Computed values

When CsN₂P (Fd3̄m) is calculated with DFT-LDA, the G_VRH is 133.4 GPa, the Young's modulus (Voigt–Reuss–Hill average) is 322.4 GPa, the C11 is 295.7 GPa, the C12 is 128.8 GPa and the C44 is 182.7 GPa.
When AlB2 (P6/mmm) is measured, the Young's modulus is 500 GPa (platelet). We ran PET-OMAD-S (machine-learned potential) on AlB2 (P6/mmm) and found that its G_VRH is 104.8 GPa, its Young's modulus (Voigt–Reuss–Hill average) is 264.5 GPa, its C11 is 564.4 GPa, its C12 is 97.28 GPa, its C13 is -0.44 GPa and its C33 is 394.0 GPa.
When NbPt₂ (Cmcm) is calculated with SevenNet-0 (machine-learned potential), the G_VRH is 29.12 GPa, the Young's modulus (Voigt–Reuss–Hill average) is 83.13 GPa, the Voigt-Reuss-Hill Poisson ratio ν_VRH is 0.427, the polycrystalline longitudinal sound velocity is 3.768 km s⁻¹, the shear sound speed (polycrystalline) is 1.341 km s⁻¹ and the elastic Debye temperature θD is 178.1 K.
We ran PET-OMat-S (machine-learned potential) on CuIn2PS2 (I-4m2) and found that its G_VRH is 26.64 GPa, its Young's modulus (Voigt–Reuss–Hill average) is 69.94 GPa, its C11 is 110.1 GPa, its C12 is 31.07 GPa, its C13 is 50.77 GPa and its C33 is 76.63 GPa.
We ran PET-OMAD-S (machine-learned potential) on Cu₂MgY (P6₃/mmc) and found that its G_VRH is 32.47 GPa, its Young's modulus (Voigt–Reuss–Hill average) is 85.02 GPa, its C11 is 114.9 GPa, its C12 is 53.81 GPa, its C13 is 50.45 GPa and its C33 is 130.2 GPa.
We ran PET-OMat-S (machine-learned potential) on K₄Na₂PSb (P6̄m2) and found that its G_VRH is 8.69 GPa, its Young's modulus (Voigt–Reuss–Hill average) is 21.76 GPa, its C11 is 28.48 GPa, its C12 is 11.29 GPa, its C13 is 7.13 GPa and its C33 is 24.62 GPa.
We ran MACE-MPA-0 (machine-learned potential) on Zr2RuSi2 (Immm) and found that its G_VRH is 87.38 GPa, its Young's modulus (Voigt–Reuss–Hill average) is 222.7 GPa, its Voigt-Reuss-Hill Poisson ratio ν_VRH is 0.274, its polycrystalline longitudinal sound velocity is 6.500 km s⁻¹, its shear sound speed (polycrystalline) is 3.626 km s⁻¹ and its elastic Debye temperature θD is 467.7 K.
We ran GGA-PBEsol on Cd₅S₂Se₂Te (R3m) and found that its G_VRH is 15.21 GPa, its Young's modulus (Voigt–Reuss–Hill average) is 41.57 GPa, its C11 is 73.49 GPa, its C12 is 44.24 GPa, its C13 is 36.98 GPa and its C33 is 83.34 GPa.
We ran rVV10 on Hf₂S₃Se₅Ti₂ (P1) and found that its G_VRH is 23.00 GPa, its Young's modulus (Voigt–Reuss–Hill average) is 57.15 GPa, its ω_max(Γ) of the simulation cell is 309.9 cm^-1, its E_mix (ref. HfTiS₄ and HfTiSe₄, both C2/c) is 3.273 meV per atom and its Voigt-Reuss-Hill Poisson ratio ν_VRH is 0.242.
When KPtO6I (P312) is calculated with MACE-MPA-0+D3(BJ) (machine-learned potential), the G_VRH is 27.46 GPa, the Young's modulus (Voigt–Reuss–Hill average) is 70.17 GPa, the C11 is 142.5 GPa, the C12 is 57.44 GPa, the C13 is 26.13 GPa and the C33 is 49.19 GPa.
When MoNbTaW (Im-3m) is measured, the Young's modulus is 220 GPa (296 K, from compression stress-strain curve, compression test). We ran PET-OMat-S (machine-learned potential) on MoNbTaW (Cmm2) and found that its G_VRH is 62.71 GPa, its Young's modulus (Voigt–Reuss–Hill average) is 172.1 GPa, its Voigt-Reuss-Hill Poisson ratio ν_VRH is 0.372, its polycrystalline longitudinal sound velocity is 4.773 km s⁻¹, its shear sound speed (polycrystalline) is 2.153 km s⁻¹ and its elastic Debye temperature θD is 281.2 K.
We ran PET-OMat-S (machine-learned potential) on Zr3In2Zn (P4/mmm) and found that its G_VRH is 34.87 GPa, its Young's modulus (Voigt–Reuss–Hill average) is 92.95 GPa, its C11 is 126.1 GPa, its C12 is 70.14 GPa, its C13 is 83.42 GPa and its C33 is 107.9 GPa.
When CsH₂PdRb (R3m) is calculated with PET-OMat-S (machine-learned potential), the G_VRH is 4.17 GPa, the Young's modulus (Voigt–Reuss–Hill average) is 11.14 GPa, the C11 is 16.02 GPa, the C12 is 9.50 GPa, the C13 is 7.59 GPa and the C33 is 21.35 GPa.
We ran PET-OMat-S (machine-learned potential) on Ni₃YZn₂ (Cmmm) and found that its G_VRH is 58.75 GPa, its Young's modulus (Voigt–Reuss–Hill average) is 151.9 GPa, its Voigt-Reuss-Hill Poisson ratio ν_VRH is 0.292, its polycrystalline longitudinal sound velocity is 5.180 km s⁻¹, its shear sound speed (polycrystalline) is 2.805 km s⁻¹ and its elastic Debye temperature θD is 380.7 K.
We ran r²SCAN on copper gallium selenide (P4₂/m) and found that its G_VRH is 5.99 GPa, its Young's modulus (Voigt–Reuss–Hill average) is 15.25 GPa, its C11 is 17.76 GPa, its C12 is 4.89 GPa and its C13 is 3.65 GPa.
When BaSr2As2 (P-3m1) is calculated with r²SCAN, the G_VRH is 16.60 GPa, the Young's modulus (Voigt–Reuss–Hill average) is 42.51 GPa, the C11 is 59.47 GPa, the C12 is 28.14 GPa, the C13 is 24.52 GPa and the C33 is 32.95 GPa.
We ran SevenNet-0 (machine-learned potential) on N₂VZr (Pmma) and found that its G_VRH is 87.64 GPa, its Young's modulus (Voigt–Reuss–Hill average) is 241.2 GPa, its Voigt-Reuss-Hill Poisson ratio ν_VRH is 0.376, its polycrystalline longitudinal sound velocity is 8.184 km s⁻¹, its shear sound speed (polycrystalline) is 3.650 km s⁻¹ and its elastic Debye temperature θD is 555.7 K.
When AsCsS₂ (R3̄m) is calculated with MACE-MPA-0 (machine-learned potential), the G_VRH is 22.05 GPa, the Young's modulus (Voigt–Reuss–Hill average) is 56.20 GPa, the C11 is 73.21 GPa, the C12 is 21.46 GPa, the C13 is 26.78 GPa and the C33 is 78.18 GPa.
We ran GGA-PBEsol on F₅KTi (Immm) and found that its G_VRH is 12.03 GPa, its Young's modulus (Voigt–Reuss–Hill average) is 32.14 GPa, its Voigt-Reuss-Hill Poisson ratio ν_VRH is 0.336, its polycrystalline longitudinal sound velocity is 4.502 km s⁻¹ and its shear sound speed (polycrystalline) is 2.239 km s⁻¹.
We ran MACE-MPA-0 (machine-learned potential) on ordered Si₀.₅Ge₀.₁₂₅Sn₀.₃₇₅ (R3) and found that its G_VRH is 14.93 GPa, its Young's modulus (Voigt–Reuss–Hill average) is 40.49 GPa, its C11 is 63.49 GPa, its C12 is 37.36 GPa, its C13 is 37.85 GPa and its C33 is 68.96 GPa.
We ran SevenNet-0+D3(BJ) (machine-learned potential) on AuCs₃Rb₂Sb₂ (R3̄m) and found that its G_VRH is 3.84 GPa, its Young's modulus (Voigt–Reuss–Hill average) is 10.51 GPa, its C11 is 22.61 GPa, its C12 is 11.12 GPa, its C13 is 5.86 GPa and its C33 is 27.58 GPa.
We ran PET-MAD-S 1.6 (machine-learned potential) on ordered Ta₀.₂₅Nb₀.₇₅ (P2/m) and found that its G_VRH is 17.52 GPa, its Young's modulus (Voigt–Reuss–Hill average) is 49.92 GPa, its Voigt-Reuss-Hill Poisson ratio ν_VRH is 0.425, its polycrystalline longitudinal sound velocity is 3.581 km s⁻¹, its shear sound speed (polycrystalline) is 1.294 km s⁻¹ and its elastic Debye temperature θD is 166.2 K.
When Al₂O₁₁Sn₄ (P1̄) is calculated with SevenNet-0+D3(BJ) (machine-learned potential), the G_VRH is 55.85 GPa, the Young's modulus (Voigt–Reuss–Hill average) is 146.7 GPa, the ω_max(Γ) of the simulation cell is 989.6 cm^-1 and the Voigt-Reuss-Hill Poisson ratio ν_VRH is 0.314.
When W₂Zr₃ (I4/mmm) is calculated with PET-OMat-S (machine-learned potential), the G_VRH is 18.52 GPa, the Young's modulus (Voigt–Reuss–Hill average) is 52.67 GPa, the C11 is 160.6 GPa, the C12 is 97.35 GPa, the C13 is 88.30 GPa and the C33 is 144.2 GPa.